According to r²SCAN, delafossite AlAgO2 [R-3m] (+1.5% biaxial strain in the (10-10) plane, other dimensions held) has an average distance from each atom to its closest neighbor of 1.977 Å, a min. Ag–1NN distance of 2.146 Å and a longest Ag–neighbour distance in the first coordination sphere of 2.146 Å.
According to LDA, Sn4Pb2SiC [I-4] (remark: doubtful: it includes the strain energy of another functional's geometry) has a formation energy per atom of 0.44 eV/atom.
According to HSE06, PtWS3Se [Cm] has a calculated band gap Eg of 0.00 eV.
At the HSE06 level, L12 Co3Ta (+1.5% biaxial strain in the (001) plane, other dimensions held) shows a lowest Γ-point phonon frequency excluding acoustic modes (imaginary reported as negative) of 167.2 1/cm.